* dissociation of adsorbed N2H4 into adsorbed NH2NH and H on Mo(321): harmonic transition-state theory on r2SCAN+rVV10//rev-vdW-DF2 (remark: the same calculation in rev-vdW-DF2 missed its lab check on barriers) log10 of the forward rate constant in s⁻¹ (200 °C) 7.8, log10 of the forward rate constant in s⁻¹ (300 °C) 8.7, log10 of the forward rate constant in s⁻¹ (400 °C) 9.3, log10 of the backward rate constant in s⁻¹ (300 °C, per site at unit coverages) -2.9, log10 of the reaction probability per collision from the gas (300 °C) 0.0
* O2 adsorbed on the (010) surface of NiSi with mixed Ni/Si termination (lattice parameters b < a < c): optB88-vdW//rev-vdW-DF2 (remark: the same calculation in rev-vdW-DF2 missed its lab check on binding energies; some starts fell apart, so it may be short-lived) harmonic free energy of adsorption at 10 Pa (200 °C) -2.17 eV, harmonic free energy of adsorption at 10 Pa (300 °C) -1.92 eV, harmonic free energy of adsorption at 10 Pa (400 °C) -1.68 eV
* pre-reaction complex of the gas-phase protolysis HfI4 + N2H4 → Hf(NH2NH)I3 + HI, singlet: PW6B95-D3(BJ)//ωB97X-D3(BJ) (remark: not checked against measurements) enthalpy at 298 K relative to the separated reactants -114.0 kJ/mol
* amorphous In-Ga-O with In:Ga = 3:1, O atom (bonded to 1 In and 2 Ga; 2.74 Å from the defect) at an O vacancy (charge +2; the missing O was bonded to 2 In and 1 Ga; nearest metals In at 2.4 Å, In at 2.5 Å, Ga at 3.0 Å, In at 3.2 Å and Ga at 3.4 Å): r2SCAN (remark: such values missed their lab check; a learned potential made the glass) quadrupole coupling C_Q of ¹⁷O 5.07 MHz, field-gradient asymmetry η 0.36
* β-Si3N4(0001) surface with 6.0 NH2 and 6.0 NH groups per nm², etch step (*N)2(*NH)SiF + SF4(g) → (*N)2SiF2 + *NH(SF3) (SF4 breaking the Si-N back bond (to *NH)), 1.50 nm² cell: r2SCAN+rVV10 zero-point correction to the reaction energy (from the separated reactants to the product) 0.04 eV
* gas-phase ion-pair formation e⁻ + CaMe2 → CaMe⁺ + CH3⁻ + e⁻: ωB97M-V//ωB97X-D3(BJ) (remark: not checked against measurements) thermochemical threshold energy at 0 K 7.59 eV
* parallel bilayer of MoSi2N4 sliding from AbBcBbA BcCaCcB to AbBcBbA CaAbAaC stacking, sites lettered from the bottom, anions in capitals: LDA (remark: not checked against measurements) 2D elastic constant C11 of one layer 560.1 N/m, 2D elastic constant C12 of one layer 168.8 N/m
* B-for-In substitution in a freestanding monolayer of InSe: rev-vdW-DF2 most stable charge with Fermi level in mid gap 0.00 e
* a-Al2O3 (7.2 OH/nm²), Mo(CO)6 adsorbed on a full inhibitor layer of butanoic acid (bound by nPrCOOH + OH* → C4H7O2* + H2O; 4.5 per nm²), less one molecule per cell,, 1.11 nm² cell: r2SCAN+rVV10 (remark: one patch of a glass that a learned potential made; the reference layer relaxed to a lower form; the slab has a lower form) shortest distance from the molecule's O to the surface's Al 3.32 Å, height of the precursor's Mo above the undisturbed layer's top heavy atom -0.2 Å, net Bader charge of the adsorbed molecule -0.04 e
* gallium arsenide, diffusion of the Zr_Ga-V_Ga complex, path: the lowest for long-range travel, charge -2: HSE06 migration barrier 2.06 eV
* Si40C44H60 model of a-SiC:H at 42 at% H, one CH4 molecule, at one cell's lowest site, centred 1.65 Å from the nearest atom of the undisturbed glass, closest contact H to H 1.92 Å, at rest: r2SCAN+rVV10 (remark: the glass is a bond-switching model) harmonic wavenumber of the guest with the glass held still (highest mode) 3190 cm-1, harmonic wavenumber of the guest with the glass held still (2nd highest mode) 3160 cm-1, harmonic wavenumber of the guest with the glass held still (3rd highest mode) 3130 cm-1, harmonic wavenumber of the guest with the glass held still (4th highest mode) 3010 cm-1, harmonic wavenumber of the guest with the glass held still (5th highest mode) 1550 cm-1, harmonic wavenumber of the guest with the glass held still (6th highest mode) 1540 cm-1
* Si substituting for Ni at the coincidence interface of NiAl(110) with Si-terminated 3C-SiC(111), one solute atom per 1.16 nm², matched at 10:14 surface cells, rotated by 10.9°, SiC strained by 1.4% and -0.6%: PBEsol (remark: not checked against measurements; an idealized interface, with no sites tried inside the SiC) segregation energy from a substitutional site in bulk NiAl (negative if bound) (most stable site) -0.90 eV
* clean m-HfO2(-111), Si atom (in C6H16NSi; bonded to 2 H and N, and to O of the surface) of reacted SiH3(NiPr2) (split into C6H16NSi (on O) and H (on Hf)), coverage 0.76 per nm²: HSE06 ΔSCF on r2SCAN+rVV10 geometries (remark: its lab check passed, but had no case like this; other products may be lower) core-level Si 2p3/2 binding energy (from the vacuum level of the adsorbate-free surface, calibrated to one measured line) 106.70 eV
* initially bare cubic TaN(100), after adsorbing 20.8 F per nm², 0.77 nm² cell: r2SCAN+rVV10 (remark: a rebuilt layer, which a real surface needn't reach; from a provisional projection; r2SCAN+rVV10's magnetism here may be an artefact; the slab may be too thin; the starting surface has a lower form) mean ICOHP of the intact back bonds to N before the modification (surface Ta bonded to 1 F of the added atoms) -3.91 eV, mean ICOHP of the intact back bonds to N after the modification (surface Ta bonded to 1 F of the added atoms) -4.06 eV
* gas-phase reaction SnH3(SiMe3) → SnH2 + SiHMe3: transition-state theory on ωB97M-V//PBE0-D3(BJ) (remark: not checked against measurements) log10 of the high-pressure rate constant in s⁻¹ (200 °C) -0.9, log10 of the high-pressure rate constant in s⁻¹ (300 °C) 1.6, log10 of the high-pressure rate constant in s⁻¹ (400 °C) 3.3
* 2L-SnS2 (antiparallel, AbC AcB → AbC BaC sliding), under a vertical pressure of 2 GPa, sites lettered from the bottom, anions in capitals: optB86b-vdW (remark: not checked against measurements) lattice constant (fixed at the lone layer's) 3.669 Å, change in the electrostatic potential step (vacuum above minus below) -76.0 mV, switchable 2D polarization (half the magnitude of the change in the vertical dipole per area) 0.336 pC/m, 2D elastic constant C11 of one layer 73.3 N/m, 2D elastic constant C12 of one layer 17.4 N/m
* low-density amorphous InGaZnO4 (5.24 g/cm³), O atom (bonded to 1 In and 2 Ga at 1.86 to 2.25 Å), defect-free, quenched sample 6: r2SCAN (remark: such values missed their lab check; a learned potential made the glass) quadrupole coupling C_Q of ¹⁷O 5.74 MHz, field-gradient asymmetry η 0.80
* Si(100)-(2×1) slab with one OH at the same end of every dimer in a row and one H at the opposite end, N atom (in C6H16HfN2; bonded to 2 C and Hf; one of 2 alike) of the adsorbed product of the step O-H* + O-Hf(NEtMe)3* → (O)2Hf(NEtMe)2* + HNEtMe (earlier: Hf(NEtMe)4 binds at O-H and loses NEtMe as HNEtMe), coverage 0.85 per nm²: r2SCAN on r2SCAN+rVV10 geometries (remark: the product may have lower forms) Bader charge of N (ground state) -1.31 e, Bader charge of N (with the core hole, counting its charge) -1.20 e, adsorbate's gain of Bader electrons with the core hole (which overstates the charge transfer) 0.18, range of the initial-state N 1s shifts over the like atoms (highest less lowest) 0.16 eV
* zinc-blende Si0.5Ge0.5, Si-site Pt, an ordered alloy, net spin 2 μB at charge 0 and 1 μB at charge -1: r2SCAN (remark: the same atoms are lower as another defect; the spin is unsure; a lower electronic state was found; such values missed their lab check) relaxation energy (charge 0, from the geometry of charge -1) 0.14 eV, Huang Rhys factor (charge 0, from the geometry of charge -1) 13, effective phonon energy (charge 0, along the 0/-1 configuration coordinate) 11 meV, relaxation energy (charge -1, from the geometry of charge 0) 0.07 eV, Huang Rhys factor (charge -1, from the geometry of charge 0) 6.5, effective phonon energy (charge -1, along the 0/-1 configuration coordinate) 11 meV
* As in place of one Si atom 3.1 Å below the Ni-terminated δ-Ni2Si(100) surface, axes b < a < c: BEEF-vdW on rescaled rev-vdW-DF2 geometries (remark: the same calculation in rev-vdW-DF2 missed its lab check on pure metals; the clean slab may be magnetic; run without spin, though it may be magnetic) substitution energy (As taken from gaseous AsH3 minus 3/2 H2, Si returned to solid Si) 0.36 eV
* tBuNH2 adsorbed on α-cristobalite SiO2(101) with 2.4 OSiMe3 and 2.4 OH per nm², coverage 0.61 per nm², intact: r2SCAN+rVV10 (remark: distant slab atoms move, so it may depend on the cell's size; one of several forms of this termination) deformation energy of the surface 0.40 eV, deformation energy of the adsorbate 0.02 eV, interaction energy of the deformed adsorbate and surface -1.15 eV, nonlocal dispersion term of the adsorption energy -0.49 eV
* coherent Mg/TaC(100) film-substrate system, with Mg strained to the bare substrate, 1 monolayer: r2SCAN+rVV10 work function 3.38 eV, shortest distance from the first layer to substrate C 2.21 Å, magnitude of the top layer's Hirshfeld spin moment per atom 0.00 μB
* gaseous WF4Cl⁻, triplet, anion of: chlorotetrafluorotungsten: ωB97X-D3(BJ) largest F-W-F angle 120 degrees
* fluorine-terminated m-ZrO2(-111) with a F surface density of 18.0 nm⁻², reaction Zr(NMe2)* + 3 F* → Zr vacancy + ZrF3(NMe2)(g) at a top Zr atom (originally bonded to already come out onto the surface, 6.4 Å from its site, and has 6 F), in a rebuilt form of the surface, 1.33 nm² cell: ωB97M-V//r2SCAN+rVV10 (remark: not checked against measurements; includes a rearrangement of the surface; the surface has many rebuilt forms, and lower ones may exist; the surface is metastable, as it has a lower form) desorption energy of the etch product 2.99 eV